Calculated properties

Compound	Space group	System	Theory	Remark	Result
aluminium nitride	-	Ti substitutional on Al complexed with H in an interstitial position, total spin moment of 0 μB in the +2 charge state and 1 μB in the +1 charge state, with a metastable structure in the +1 charge state	DFT-r2SCAN	one charge is never the lowest (negative U); the pair isn't bound at some charges; from an extrapolated curve; such barriers missed their lab check, and real ones can be far lower	classical barrier for electron capture at charge state +2 (configuration-coordinate diagram) 0.72 eV
the reaction COOH* → CO2* + H* on Al/Cu-terminated η2-CuAl(001) (axes b < c < a)	-	-	optB88-vdW//rev-vdW-DF2	the same calculation in rev-vdW-DF2 missed its lab check	activation energy from the adsorbed reactant 0.99 eV
shorted capacitor of polar (Pca21) Hf0.5Zr0.5O2 (001) on Ti-ended TiN(111) and under Pd(111)	-	8 cation planes thick, ordered alloy, rock-salt TiN and fcc Pd strained to fit the film, abrupt single-domain model, polarization counted from cubic fluorite	LDA on r2SCAN+rVV10 geometries	not checked against measurements; the top electrode is strained by up to 5.4%; such voltages were far off in lab checks, mostly with the wrong sign	(φ$_{n}$^top − φ$_{n}$^bottom)/e at zero displacement field 1.66 V
IrAl	Pm$\bar{3}$m	vacancy-assisted Y migration, Al-site substitutional–vacancy pair, vacancy also on the Al site	DFT-r2SCAN	-	Bader charge of Y in the lowest-energy configuration 1.59 e; magnetic moment of the yttrium atom in the minimum-energy configuration 0 μB; defect-induced volume change upon relaxation, lowest-energy state 5.2 Å^3; shortest Y–Ir interatomic distance in the most stable configuration 2.71 Å; shortest Y–Al interatomic distance in the most stable configuration 3.01 Å
complexation equilibrium [Y(C$_{2}$H$_{3}$O$_{2}$)(H$_{2}$O)$_{6}$]²⁺ + C$_{2}$H$_{3}$O$_{2}$⁻ ⇌ [Y(C$_{2}$H$_{3}$O$_{2}$)$_{2}$(H$_{2}$O)$_{5}$]⁺ + H$_{2}$O in water	-	ligand, in any protonation state: acetate	r2SCAN-D4/SMD//B3LYP-D4 with no outer waters	the same calculation in ωB97M-V/SMD missed its lab check; the method's mean absolute error on like measurements is 10.1 log units	log10 of the association constant at 25 °C 8.5
a-In-Ga-O (cation ratio In:Ga = 1:2)	-	Ga atom (bonded to 4 O; 3.37 Å from the defect) at interstitial H (charge -1; as H on metal; nearest metals Ga at 1.5 Å, Ga at 2.8 Å, Ga at 3.0 Å, Ga at 3.3 Å and In at 3.4 Å)	LAK on r2SCAN geometries	such values missed their lab check; a learned potential made the glass; usually not the lowest form at this charge; the sign means little, as η is near 1	nuclear quadrupole coupling constant C_Q of ⁷¹Ga 15.8 MHz
GaP (F-43m) with 6.25% of the P atoms replaced by Si (1.5×10²¹ cm⁻³)	-	regularly spaced neutral dopants, constrained to the pristine r2SCAN cell	DFT-r2SCAN	not checked against measurements	(E$_{VBM}$ − E$_{F}$)_SOC − (E$_{VBM}$ − E$_{F}$)_noSOC for the rigid-band pristine host with the same number of holes 0.027 eV
reaction Ni(CH2CHCH2)(Cp)* → Ni(CH2CCH2)(Cp)* + H* on Ni-terminated δ-Ni2Si(100) (axes b < a < c) precovered with 22.9 Ni per nm²	-	simulation cell of 1.05 nm² in the surface plane	rev-vdW-DF2	this method missed its lab check on clean surfaces' barriers; the program warned about an electronic state	apparent activation barrier, referenced to the gas-phase reactant -2.92 eV; transition-state destabilisation relative to the clean surface, both energies referenced to the gas (positive = less stable) -1.17 eV
C$_{2}$H$_{6}$(ads) on Rh(100)	-	-	rev-vdW-DF2	-	zero-point energy change on adsorption (ΔZPE) -0.02 eV; Bader charge on the adsorbate (net) 0.00 e; ΔΦ upon adsorption (1 adsorbate per 1.16 nm²) -0.35 eV; ω$_{max}$ of the adsorbate (harmonic) 3017 cm-1
bare HfO$_{2}$($\bar{1}$11) in the monoclinic phase	-	reaction SiH3* → SiH2* + H* (further dissociation; following SiH3(NiPr2) → SiH3* + NiPr2*; the grafted Si is bonded to one O of the surface), periodic cell with a 1.31 nm² cross section	rev-vdW-DF2//r2SCAN+rVV10	not checked against measurements	activation energy E$_{a}$ 0.83 eV; reverse activation energy 0.09 eV
hexagonal lanthanum(III) oxide	P$\bar{3}$m1	Co substitutional on La, charge +3, spin 5/2, about Cs symmetry, nucleus: O with 1 Co at 1.83 Å and 3 La at 2.40 to 2.44 Å, 1.83 Å from the atom with the most spin	DFT-HSE06	a lower, rearranged state exists	net p-electron spin within the atom's projector augmented-wave sphere 0.295 electrons
dissociation of adsorbed CH$_{3}$CCH into CH$_{2}$CCH* and H* on Al-terminated Ni$_{2}$Al$_{3}$(10$\bar{1}$1)	-	-	optB88-vdW//rev-vdW-DF2	not checked against measurements	energy of reaction with all species adsorbed separately -0.10 eV
zircon (ZrSiO$_{4}$)	-	La substitutional on Zr, N↑ − N↓ equivalent to 2 μB at q = +1 and 1 μB at q = 0	HSE06 + one-dimensional multiphonon theory	from an extrapolated curve; such values missed their lab check badly, and real capture can be far faster	direct NMP hole capture cross section, 300 K, charge state 0 3.8e-16 cm²; direct NMP hole capture cross section, 150 K, charge state 0 1.1e-16 cm²; direct NMP hole capture cross section, 450 K, charge state 0 8.3e-16 cm²; C$_{p}$ (300 K, direct multiphonon capture, defect charge q = 0 before capture) 2.3e-09 cm³/s; local Arrhenius activation energy of the cross-section for capturing a hole at charge 0, near 300 K 0.05 eV
the reaction MoH2(cyclo[CCHCHCHCH])(Cp)* → MoH2(Cp)* + cyclo[CCHCHCHCH]* on Mo/Si-terminated tetragonal MoSi2(110)	-	-	harmonic transition-state theory on r2SCAN+rVV10//rev-vdW-DF2	the same calculation in rev-vdW-DF2 missed its lab check on barriers; an adsorbate's ring lies on the surface, and has nearly left its metal	200 °C forward rate constant, log10(k/s⁻¹) -4.6; 300 °C forward rate constant, log10(k/s⁻¹) -1.4; 400 °C forward rate constant, log10(k/s⁻¹) 0.8
dissociation of adsorbed N$_{2}$O into adsorbed NO and N on Ir(111) at an EtCp precoverage of 1.9 nm⁻²	-	simulation cell of 1.61 nm² in the surface plane	RPBE//rev-vdW-DF2	the reactant is unbound in this method, so this means little	activation energy from the adsorbed reactant 0.72 eV
a-In-Ga-O (cation ratio In:Ga = 1:5)	-	60 Ga atoms, defect-free, melt-quenched sample 5	r2SCAN with semicore states	such values missed their lab check; a learned potential made the glass	mean absolute ⁷¹Ga quadrupolar coupling constant C_Q over all sites 19.0 MHz; mean absolute ⁷¹Ga C_Q of the 34 GaO4 sites 18.7 MHz; mean absolute ⁷¹Ga C_Q of the 25 GaO5 sites 18.5 MHz